First-principles data

- trigonal Hf3Zr2S6Se4 [P3m1], neutral V_{Se} center (site 3 of 4), 45 atoms per supercell: r²SCAN+D3(BJ) mean outward displacement of first-shell atoms from the defect site 0.335 Å, largest atomic shift in the host crystal 0.358 Å